DFT results

face-centered cubic Au (100)/orthorhombic Sn2S3 (001) interface
functional: r²SCAN+rVV10 with HSE06 band edges
remark: this method failed a lab check: a barrier's change between two metals on one substrate
electron barrier: 0.422 eV
hole barrier: 0.802 eV

orthorhombic Si3 Zr1 (Cmcm)
functional: DFT (r2SCAN)
density: 4.40 g/cm³
energy above competing phases: 100 meV/atom
cohesive energy: 5.32 eV/atom
states at Fermi level: 0.22 per eV per atom

cubic AlSb (110)/orthorhombic SrGd2O4 (001) junction
functional: r²SCAN+rVV10
work of separation: 0.856 J/m²
shortest distance across: 1.76 Å
interface dipole: 1.38 eV

tetragonal TiAl (101)/tetragonal SnO2 (100) junction, coincidence cell 4
functional: r²SCAN+rVV10
remark: this method failed a lab check: work of separation
work of separation: 4.00 J/m²